We ran HSE on the H_i defect in monoclinic Se2S (space group C2, monoclinic) and found that its (+/0) level relative to the valence band maximum is 0.66 eV, its (+/0) level's depth below the conduction band minimum is 1.39 eV, its (0/-) level relative to the valence band maximum is 1.24 eV and its (0/-) level's depth below the conduction band minimum is 0.81 eV.

When the v_O defect in rhombohedral WMg3O6 (space group R-3, rhombohedral) (site (0.02, 0.2, 0.4), multiplicity 18, Wyckoff letter f) is calculated with r²SCAN with HSE06 band edges (remark: further charges may be stable), the number of unpaired electrons per defect of charge +2 is 0.00, the number of unpaired electrons per defect of charge +1 is 1 and the number of unpaired electrons per defect of charge 0 is 0.00.

We ran r²SCAN+rVV10 with HSE06 band edges on the Cr_Hg defect in beta-mercury sulfide (at the defect's most favorable μ limit) (remark: further charges may be stable) and found that its midgap formation energy is 0.84 eV.

We ran HSE on the (100) surface of clausthalite (lead selenide) (PbSe termination above PbSe, from the bulk band edges) and found that its ionisation energy is 4.5 eV.

When N_O–C_Al in corundum (alumina) is calculated with PBE0, the (0/2-) level relative to the valence band maximum is 5.79 eV and the (2-/3-) level relative to the valence band maximum is 7.62 eV.

When the v_Ga^× defect in orthorhombic GaYS3 (space group Ama2, orthorhombic) (μ_Ga at the Ga-rich limit) is calculated with r²SCAN+rVV10, the defect formation energy without geometry optimisation is 5.89 eV and the Δμ_tot is 1 μB.

We ran r²SCAN+U on the (01-12) surface of trigonal CoBaO2 (space group P3121, trigonal) (O termination above O and Co) and found that its E − E_VBM of occupied surface states is 0.34 eV and its mean tensile surface stress (τ_11 + τ_22)/2 is 0.1 N/m.

When interstitial H in Ca3B2N4 (space group Pnnm) (in the growth that favours it most) is calculated with r²SCAN with HSE06 band edges, the midgap formation energy is 0.81 eV.